Simulation summary

Calculations on BaAgSeF (P4/nmm) with PBEsol yield a me* of 0.28 m₀.
With SCAN, we obtain for C8H6S2 (P21/c) (+1.5% strain applied along the [001] axis) a me* of 2.88 m₀.
Calculations on Bi2TeO6 (Cmce) with r²SCAN+rVV10 yield a me* of 0.47 m₀.
With HSE06+D3, we obtain for WMo3Se8 (P-6m2) (biaxially strained by -2% in the (0001) plane) a me* of 0.45 m₀.
Calculations on Sr2CaB2Se6 (C2/m) with PBEsol yield a me* of 0.86 m₀.
With LDA, we obtain for Cs6RbKCu4P4 (Cm) a me* of 0.38 m₀.
Calculations on Al2Se5 (C2/m) with r²SCAN+D3(BJ) yield a me* of 0.29 m₀.
Calculations on GeHfO3 (Pm-3m) (at 9 GPa) with PBEsol yield a me* of 0.27 m₀.